Simulation summary

individual Nb adatom at the Pd(111) B-step with triangular microfacets / GGA-PBEsol (remark: the adatom is metastable, as it's lower once it enters or rearranges the surface; the program warned about an electronic state) / energy change on moving from the terrace to the foot of the step -1.476 eV
single adatom of Zn at a step of type A (square microfacet) on Ag(111) / GGA-PBEsol / energy change on moving from the terrace to the foot of the step -0.518 eV
single adatom of Hf at a step of type A (square microfacet) on Re(0001) / GGA-PBEsol / energy change on moving from the terrace to the foot of the step -1.185 eV
individual Ti adatom at the Ru(0001) B-step with triangular microfacets / GGA-PBEsol / energy change on moving from the terrace to the foot of the step -0.575 eV
single Sn adatom at a close-packed step on vicinal W(110) / RPBE / energy change on moving from the terrace to the foot of the step -0.512 eV